DFT results

Crystal  Method  Remark  Jump rate per path in the next-easiest direction after the easiest at 25 °C [s⁻¹]  Jump rate per path in the next-easiest direction after the easiest at 100 °C [s⁻¹]  Jump rate per path in the next-easiest direction after the easiest at 250 °C [s⁻¹]  Jump rate per path in the next-easiest direction after the easiest at 400 °C [s⁻¹]
Si adatom on W(100)  transition-state theory on PBEsol with r2SCAN+rVV10's prefactor  the same calculation in r2SCAN+rVV10 missed its lab check on barriers  6.7e-25  1.9e-17  6.1e-09  0.00031
one adsorbed S atom on the bare (10-10) surface of AlN  transition-state theory on HSE06//r2SCAN+rVV10 with r2SCAN+rVV10's prefactor  the same calculation in r2SCAN+rVV10 missed its lab check on barriers  1.2e-15  6.1e-10  0.0020  7.9
a single F adatom on bare NiAl(110)  transition-state theory on r2SCAN+rVV10  this method missed its lab check on barriers  5e-05  0.11  690  90000
isolated Ni adatom on strained Cu(110) (in-plane ε_xx = ε_yy = −3%)  transition-state theory on PBEsol with r2SCAN+rVV10's prefactor  not checked against measurements  5.5e-18  5.9e-12  4.4e-05  0.29
a single O adatom on bare InAs(110)  transition-state theory on rev-vdW-DF2 with r2SCAN+rVV10's prefactor  the same calculation in r2SCAN+rVV10 missed its lab check on barriers; the saddle lies beneath the surface  2e-14  4.4e-09  0.0055  13
one adsorbed F atom on the bare (110) surface of GaAs  transition-state theory on PBEsol with r2SCAN+rVV10's prefactor  the same calculation in r2SCAN+rVV10 missed its lab check on barriers  9.8e-10  2.5e-05  2.7  1600
Cu adatom on Ag(110)  transition-state theory on RPBE with r2SCAN+rVV10's prefactor  the same calculation in r2SCAN+rVV10 missed its lab check on barriers  0.00077  1.0  3900  370000
Cr adatom on Ru(10-10)  transition-state theory on PBEsol  the same calculation in r2SCAN+rVV10 missed its lab check on barriers  6.2e-05  0.13  770  96000